Computed values

When a Si atom (bonded to 1 O at 1.64 Å and 3 Si at 2.32 to 2.35 Å; 3.0 Å from the defect's centre; 2.4 Å into the Si from the interface) at a regular Si-Si bond with added H (charge 0; spin moment 1 μB; 0.5 Å into the Si from the interface) in a stack of SiO2 on Si(001) (model 3) is calculated with HSE06 (remark: one small model of the interface; the passivant doesn't stay bonded at the defect; the named bond stays whole, and another breaks), the ground-state IAO charge of Si is 0.47 e.